DFT results

HfO<sub>2</sub> in I4/m, No. 87 by PBE0, of the electrons alone, at long wavelengths → refractive index 1.755, optical anisotropy Δn 0.004; vs observed: HfO2 (phase not stated): refractive index = 2.08 (at 480 nm)
Y<sub>2</sub>W<sub>3</sub>O<sub>12</sub> in P-1, No. 2 by r2SCAN0, of the electrons alone, at long wavelengths → refractive index 1.716, optical anisotropy Δn 0.047
LuGaO3 in P21/c by r2SCANh, of the electrons alone, at long wavelengths → refractive index 1.847, optical anisotropy Δn 0.049
Bi2O2(TeO3) in C2/c by r2SCAN, of the electrons alone, at long wavelengths → refractive index 2.285, optical anisotropy Δn 0.078; vs observed: Bi2O2(TeO3) (smirnite, Aem2): refractive index = 2.36 (at 589 nm, middle principal value)
Li<sub>5</sub>Sc<sub>4</sub>WIr<sub>4</sub>AuSn<sub>5</sub> in I-4, No. 82 by r2SCANh, of the electrons alone, at long wavelengths → refractive index 4.030, optical anisotropy Δn 0.012
Bi2Ti3O9 in P21/m by r2SCANh, of the electrons alone, at long wavelengths → refractive index 2.488, optical anisotropy Δn 0.072
Ge<sub>3</sub>SiS<sub>8</sub> in C2, No. 5 by r2SCAN, of the electrons alone, at long wavelengths → refractive index 2.186, optical anisotropy Δn 0.176
Sm<sub>4</sub>Si<sub>2</sub>O<sub>7</sub>Te<sub>3</sub> in I4<sub>1</sub>/amd, No. 141 by r2SCANh, of the electrons alone, at long wavelengths → refractive index 2.428, optical anisotropy Δn 0.042
CaZnTi<sub>2</sub>O<sub>6</sub> in P4<sub>2</sub>mc, No. 105 by r2SCANh, of the electrons alone, at long wavelengths → refractive index 2.343, optical anisotropy Δn 0.047
Na<sub>3</sub>LiBe<sub>2</sub>F<sub>8</sub> in C2/c, No. 15 by PBEsol, of the electrons alone, at long wavelengths → refractive index 1.378, optical anisotropy Δn 0.002
Ti<sub>3</sub>O<sub>5</sub> in Cc, No. 9 by HSE06, on the structure from r2SCAN+U, of the electrons alone, at long wavelengths → refractive index 2.452, optical anisotropy Δn 0.281; vs observed: Ti3O5 (C2/m): refractive index = 2.32 (at 589 nm, greatest principal value)
NaBa<sub>7</sub>Fe<sub>2</sub>Ti<sub>3</sub>Nb<sub>3</sub>O<sub>24</sub> in R3m, No. 160 by PBEsol+U, of the electrons alone, at long wavelengths → refractive index 2.493, optical anisotropy Δn 0.000
Ba<sub>9</sub>La<sub>2</sub>Ti<sub>12</sub>O<sub>36</sub> in P3m1, No. 156 by r2SCAN, of the electrons alone, at long wavelengths → refractive index 2.335, optical anisotropy Δn 0.067
Y2Ti3O9 in P212121 by r2SCAN, of the electrons alone, at long wavelengths → refractive index 2.303, optical anisotropy Δn 0.061
Ba8Hf3Zr5O24 in R-3m by r2SCAN, of the electrons alone, at long wavelengths → refractive index 2.104
TlBaLaSi3O9 in P-1 by r2SCAN, of the electrons alone, at long wavelengths → refractive index 1.804, optical anisotropy Δn 0.038
Cs<sub>2</sub>HfGe<sub>3</sub>O<sub>9</sub> in P2<sub>1</sub>2<sub>1</sub>2<sub>1</sub>, No. 19 by r2SCANh, of the electrons alone, at long wavelengths → refractive index 1.643, optical anisotropy Δn 0.003
NiHfO<sub>3</sub> in R-3, No. 148 by HSE06, on the structure from r2SCAN+U, of the electrons alone, at long wavelengths → refractive index 2.062, optical anisotropy Δn 0.065
KSrIrWO<sub>6</sub> in F-43m, No. 216 by PBEsol, of the electrons alone, at long wavelengths → refractive index 2.998, optical anisotropy Δn 0.000
Lu<sub>6</sub>HfO<sub>11</sub> in Cmc2<sub>1</sub>, No. 36 by PBE0, of the electrons alone, at long wavelengths → refractive index 1.824, optical anisotropy Δn 0.044
AlN in P6<sub>3</sub>mc, No. 186 by r2SCAN, of the electrons alone, at long wavelengths → refractive index 1.911, optical anisotropy Δn 0.151; vs observed: AlN (phase not stated): refractive index = 2.2 (single crystal, approximate, nearly constant over 400-600 nm)
Ba3Sc2IrO9 in P-3m1 by HSE06, of the electrons alone, at long wavelengths → refractive index 2.246, optical anisotropy Δn 0.051
Ca<sub>3</sub>Ti<sub>2</sub>O<sub>7</sub> in Cmc2<sub>1</sub>, No. 36 by HSEsol, of the electrons alone, at long wavelengths → refractive index 2.112, optical anisotropy Δn 0.027; vs observed: refractive index = 2.22 (at 589 nm, in the basal plane)
BaSr<sub>3</sub>Mn<sub>4</sub>O<sub>12</sub> in R-3m, No. 166 by HSE06, on the structure from r2SCAN+U, of the electrons alone, at long wavelengths → refractive index 2.755, optical anisotropy Δn 0.003